Calculations on Nb2NiCu [P4/mmm] with r²SCAN yield a Nb-4d N(EF) per eV per Nb atom of 0.91, a Ni-3d N(EF) per eV per Ni atom of 0.69 and a Cu-3d N(EF) per eV per Cu atom of 0.17.
Calculations on Na5TaS4Cl2 [Amm2] with r2SCAN+rVV10 yield a cohesive energy with SOC of 3.93 eV atom⁻¹.
With r²SCAN, we obtain for SrGa2Al3 [C2/m] a bare intraband plasma frequency ħω_p of 4.49 eV, a minimum unscreened plasma energy over polarizations of 2.03 eV, a lowest plasmon energy of 13.25 eV, a plasmonic quality factor −ε1/ε2 at 633 nm of 0.17, a solar energy absorption of an opaque layer of 34 % and a visible light transmittance of a 10 nm film of 14 %.
With r²SCAN, we obtain for Ba8In [I4/mmm] a volume dependence of the magnetic moment, ∂ln m/∂ln V of 0.64 and a bulk modulus under hydrostatic loading of 9.0 GPa.
With r2SCAN+rVV10, we obtain for SrMnBi2 [I4/mmm] an avg. Bader charge (Sr) of 1.39 e, an avg. Bader charge (Mn) of 0.57 e and an avg. Bader charge (Bi) of -0.98 e.
Calculations on Sn3Se2S [P-3m1] with r2SCAN+rVV10 yield a Bader volume averaged over Sn sites of 23.0 Å^3, a Bader volume averaged over Se sites of 29.8 Å^3 and a Bader volume averaged over S sites of 26.6 Å^3.
With r²SCAN, we obtain for LaZnIn5 [P4/mmm] an imaginary part of the dielectric constant due to interband transitions at 3 eV of 11 and an imaginary part of the dielectric constant due to interband transitions at 5 eV of 5.0.
Calculations on ScRuRhGa [F-43m] with r²SCAN yield a number of 4s electrons per gallium atom in filled states of 1.1, an EF-referenced center of mass of the occupied Ga 4s partial DOS of -6.88 eV, a number of 4p electrons per gallium atom in filled states of 2.2 and an EF-referenced center of mass of the occupied Ga 4p partial DOS of -3.15 eV.
Calculations on SiO2 [P21/c] with HSE06 yield a computed Eg of 7.50 eV. Experiment gives SiO2 (phase not stated) a band gap of 9.0 eV (indirect).
Calculations on LaAuTeS [Pbcm] with r2SCAN+rVV10 yield an electron DOS effective mass of 0.71 m_0, a CB effective density of states at 300 K of 1.5e+19 cm^-3, an energy difference between the first and second conduction bands of 0.68 eV, a hole effective mass mp* of 0.74 m_0, a m*_DOS,h of 0.89 m_0 and an effective density of states in the valence band at 300 K of 2.1e+19 cm^-3.
With r2SCAN+rVV10 shifted to the HSE06 gap, we obtain for Cs3NpSe4 [Cmmm] a computed absorption onset relative to the band gap of 0.16 eV, a direct absorption onset at α = 10 μm⁻¹ of 1.52 eV, an α_dir(589 nm) of 9.6 per μm and an ideal solar cell efficiency for a 0.5 μm thick absorber with direct absorption only of 27.4 %.
With HSE06, we obtain for C5H12CdCl3N [Cc] a computed Eg of 5.65 eV.